{"compound": "VPd6Sb", "space_group": "Fm-3m, No. 225", "method": "r2SCAN", "calculated band-gap energy [eV]": 0.0}
{"compound": "CeMgScN3", "space_group": "Imm2, No. 44", "method": "HSE06", "calculated band-gap energy [eV]": 1.8}